Simulation summary

formula, system, method, remark, result
(10-10) surface of β-Si3N4 bearing 4.5 NH2 and 4.5 NH per square nanometer, "band of the N-H stretch of NH bonded to two Si (2 modes per cell) at the reacting site before the step N-H* + Hf(NMe2)4 → N-Hf(NMe2)3* + HNMe2, lateral cell size 1.3 nm²", r2SCAN+rVV10, -, mean internuclear distance r of the bonds taking part in the stretch 1.013 Å; Cartesian harmonic force constant k coupling the two atoms along their bond 41.1 eV/Å²
(0001)-oriented α-Al2O3 with a hydroxylated surface (15.3 bridging OH sites/nm²), "band of the symmetric Al-O stretch of OH bonded to two Al and Ru (mixed with the Al-O stretch of O bonded to two Al and Ru; one mode per cell) at the reacting site after the step O-H* + RuCp2 → O-Ru(C5H5)* + CpH, lateral cell size 1.4 nm²", r2SCAN+rVV10, the product may have lower forms, mean internuclear distance r of the bonds taking part in the stretch 1.855 Å; Cartesian harmonic force constant k coupling the two atoms along their bond 8.0 eV/Å²
amorphous SiO2 with 4.1 OH per nm², "band of the symmetric Si-O stretch of OH bonded to Si (one mode per cell) at the reacting site after the step O-H* + SiMe3Cl → O-SiMe3* + HCl, 1.5 nm² cell", DFT-PBEsol, "one small patch, and a learned potential made the glass; the product may have lower forms", mean internuclear distance r of the bonds taking part in the stretch 1.635 Å
Ru(0001) (clean), "band of the symmetric Ru-F stretch of F bonded to three Ru (one mode per cell) at the reacting site before the step WF5* → WF4* + F* (earlier: WF6 dissociates at its bond to F), lateral cell size 1.0 nm²", r2SCAN+rVV10, -, mean internuclear distance r of the bonds taking part in the stretch 2.245 Å; Cartesian harmonic force constant k coupling the two atoms along their bond 2.3 eV/Å²